Computed values

RP Ca₂HfO₄, Pbca film, -2% equibiaxial strain in the (001) film plane, a ≤ b in the ideal Ruddlesden-Popper cell setting by PBEsol on r²SCAN+rVV10 geometries (remark: not checked against measurements) → mean Ca Born charge Z* parallel to a 2.31 e, bb component of the Born effective charge tensor averaged over Ca sites 2.31 e, Born effective charge along c averaged over all Ca ions 2.54 e, mean Hf Born charge Z* parallel to a 5.57 e, bb component of the Born effective charge tensor averaged over Hf sites 5.57 e, Born effective charge along c averaged over all Hf ions 4.79 e
Ruddlesden-Popper Ca2ZrO4, (001) film at 0% biaxial strain, space group Pbca, the ideal Ruddlesden-Popper cell's axes a ≤ b by PBEsol on r²SCAN+rVV10 geometries (remark: not checked against measurements) → mean Ca Born charge Z* parallel to a 2.31 e, bb component of the Born effective charge tensor averaged over Ca sites 2.31 e, Born effective charge along c averaged over all Ca ions 2.52 e, mean Zr Born charge Z* parallel to a 5.71 e, bb component of the Born effective charge tensor averaged over Zr sites 5.71 e, Born effective charge along c averaged over all Zr ions 4.86 e
Ruddlesden-Popper Ca4Zr3O10, stress-free, space group P21/c, the ideal Ruddlesden-Popper cell's axes a ≤ b by PBEsol on r²SCAN+rVV10 geometries (remark: not checked against measurements; the Ruddlesden-Popper cell can't hold tilts that may lower it) → mean Ca Born charge Z* parallel to a 2.37 e, bb component of the Born effective charge tensor averaged over Ca sites 2.37 e, Born effective charge along c averaged over all Ca ions 2.47 e, mean Zr Born charge Z* parallel to a 5.77 e, bb component of the Born effective charge tensor averaged over Zr sites 5.77 e, Born effective charge along c averaged over all Zr ions 5.35 e
perovskite-phase CaZrO₃, (110) film, 0% epitaxial strain, P1̄ structure, pseudocubic cell with a ≤ b by PBEsol on r²SCAN+rVV10 geometries (remark: not checked against measurements) → mean Ca Born charge Z* parallel to a 2.35 e, bb component of the Born effective charge tensor averaged over Ca sites 2.45 e, Born effective charge along c averaged over all Ca ions 2.45 e, mean Zr Born charge Z* parallel to a 5.74 e, bb component of the Born effective charge tensor averaged over Zr sites 5.85 e, Born effective charge along c averaged over all Zr ions 5.85 e
perovskite-phase CaTiO₃, film with -1% biaxial strain in the (001) plane, Pm symmetry, pseudocubic frame with a ≤ b by PBEsol on r²SCAN+rVV10 geometries (remark: not checked against measurements) → mean Ca Born charge Z* parallel to a 2.41 e, bb component of the Born effective charge tensor averaged over Ca sites 2.44 e, Born effective charge along c averaged over all Ca ions 2.47 e, mean Ti Born charge Z* parallel to a 7.01 e, bb component of the Born effective charge tensor averaged over Ti sites 6.98 e, Born effective charge along c averaged over all Ti ions 6.70 e
anatase TiO2 with 1 Ca for Ti and 2 Ta for Ti in 8 formula units, lowest arrangement found, stress-free, space group P1, the ideal anatase cell's axes a ≤ b by PBEsol on r²SCAN+rVV10 geometries (remark: not checked against measurements) → mean Ca Born charge Z* parallel to a 2.43 e, bb component of the Born effective charge tensor averaged over Ca sites 2.57 e, Born effective charge along c averaged over all Ca ions 2.72 e, mean O Born charge Z* parallel to a -3.03 e, bb component of the Born effective charge tensor averaged over O sites -2.95 e, Born effective charge along c averaged over all O ions -2.63 e
RP Ca₄Sn₃O₁₀, fully relaxed, space group P21/c, axes of the ideal Ruddlesden-Popper cell with a ≤ b by PBEsol on r²SCAN+rVV10 geometries (remark: not checked against measurements; the Ruddlesden-Popper cell can't hold tilts that may lower it) → mean Ca Born charge Z* parallel to a 2.39 e, bb component of the Born effective charge tensor averaged over Ca sites 2.39 e, Born effective charge along c averaged over all Ca ions 2.48 e, mean Sn Born charge Z* parallel to a 4.23 e, bb component of the Born effective charge tensor averaged over Sn sites 4.23 e, Born effective charge along c averaged over all Sn ions 3.90 e
perovskite-phase CaTiO₃, (001) film clamped to the lattice of SrMoO3, space group Pmn21, pseudocubic axes a ≤ b by PBEsol on r²SCAN+rVV10 geometries (remark: not checked against measurements) → mean Ca Born charge Z* parallel to a 2.52 e, bb component of the Born effective charge tensor averaged over Ca sites 2.52 e, Born effective charge along c averaged over all Ca ions 2.39 e, mean Ti Born charge Z* parallel to a 5.41 e, bb component of the Born effective charge tensor averaged over Ti sites 5.41 e, Born effective charge along c averaged over all Ti ions 6.62 e
perovskite CaTiO3 with 1 Sc for Ti and 1 Ta for Ti in 8 formula units, lowest arrangement found, stress-free, space group P1, pseudocubic axes a ≤ b ≤ c by PBEsol on r²SCAN+rVV10 geometries (remark: not checked against measurements) → mean Ca Born charge Z* parallel to a 2.41 e, bb component of the Born effective charge tensor averaged over Ca sites 2.44 e, Born effective charge along c averaged over all Ca ions 2.48 e, mean Ti Born charge Z* parallel to a 6.58 e, bb component of the Born effective charge tensor averaged over Ti sites 6.50 e, Born effective charge along c averaged over all Ti ions 6.54 e
RP Ca₂TiO₄, Pbca film, -2% equibiaxial strain in the (001) film plane, a ≤ b in the ideal Ruddlesden-Popper cell setting by PBEsol on r²SCAN+rVV10 geometries (remark: not checked against measurements) → mean Ca Born charge Z* parallel to a 2.31 e, bb component of the Born effective charge tensor averaged over Ca sites 2.31 e, Born effective charge along c averaged over all Ca ions 2.75 e, mean Ti Born charge Z* parallel to a 6.96 e, bb component of the Born effective charge tensor averaged over Ti sites 6.96 e, Born effective charge along c averaged over all Ti ions 5.11 e
perovskite-phase CaTiO₃, (001) film clamped to the lattice of SrRuO3, space group Pmn21, pseudocubic axes a ≤ b by PBEsol on r²SCAN+rVV10 geometries (remark: not checked against measurements) → mean Ca Born charge Z* parallel to a 2.50 e, bb component of the Born effective charge tensor averaged over Ca sites 2.50 e, Born effective charge along c averaged over all Ca ions 2.40 e, mean Ti Born charge Z* parallel to a 5.90 e, bb component of the Born effective charge tensor averaged over Ti sites 5.90 e, Born effective charge along c averaged over all Ti ions 6.79 e
8-formula-unit CaTiO₃ perovskite supercell with 4 La substituted for Ca and 4 Ga for Ti, single SQS, zero stress, space group P1, pseudocubic axes with a ≤ b ≤ c by PBEsol on r²SCAN+rVV10 geometries (remark: not checked against measurements) → mean Ca Born charge Z* parallel to a 2.49 e, bb component of the Born effective charge tensor averaged over Ca sites 2.57 e, Born effective charge along c averaged over all Ca ions 2.73 e, mean La Born charge Z* parallel to a 4.23 e, bb component of the Born effective charge tensor averaged over La sites 4.11 e, Born effective charge along c averaged over all La ions 4.19 e
perovskite CaTiO₃ supercell of 8 formula units with 1 Ti replaced by Ga and 1 H added interstitially, lowest-energy config. found, stress = 0, SG P1, pseudocubic a ≤ b ≤ c by PBEsol on r²SCAN+rVV10 geometries (remark: not checked against measurements) → mean Ca Born charge Z* parallel to a 2.45 e, bb component of the Born effective charge tensor averaged over Ca sites 2.44 e, Born effective charge along c averaged over all Ca ions 2.44 e, mean Ti Born charge Z* parallel to a 6.50 e, bb component of the Born effective charge tensor averaged over Ti sites 6.61 e, Born effective charge along c averaged over all Ti ions 6.50 e
RP Ca₃Hf₂O₇, (001) film at -2% biaxial strain, space group Cmc21, the ideal Ruddlesden-Popper cell's axes a ≤ b by PBEsol on r²SCAN+rVV10 geometries (remark: not checked against measurements) → mean Ca Born charge Z* parallel to a 2.36 e, bb component of the Born effective charge tensor averaged over Ca sites 2.36 e, Born effective charge along c averaged over all Ca ions 2.51 e, mean Hf Born charge Z* parallel to a 5.61 e, bb component of the Born effective charge tensor averaged over Hf sites 5.61 e, Born effective charge along c averaged over all Hf ions 5.08 e
perovskite-phase CaHfO₃, (110) film, 0% epitaxial strain, P1̄ structure, pseudocubic cell with a ≤ b by PBEsol on r²SCAN+rVV10 geometries (remark: not checked against measurements) → mean Ca Born charge Z* parallel to a 2.37 e, bb component of the Born effective charge tensor averaged over Ca sites 2.46 e, Born effective charge along c averaged over all Ca ions 2.46 e, mean Hf Born charge Z* parallel to a 5.55 e, bb component of the Born effective charge tensor averaged over Hf sites 5.63 e, Born effective charge along c averaged over all Hf ions 5.63 e
Ruddlesden-Popper Sr3Ti2O7 with 4 Ca for Sr in 2 formula units, lowest arrangement found, stress-free, space group Cmc21, the ideal Ruddlesden-Popper cell's axes a ≤ b by PBEsol on r²SCAN+rVV10 geometries (remark: not checked against measurements) → mean Ca Born charge Z* parallel to a 2.31 e, bb component of the Born effective charge tensor averaged over Ca sites 2.31 e, Born effective charge along c averaged over all Ca ions 2.88 e, mean Sr Born charge Z* parallel to a 2.58 e, bb component of the Born effective charge tensor averaged over Sr sites 2.58 e, Born effective charge along c averaged over all Sr ions 2.18 e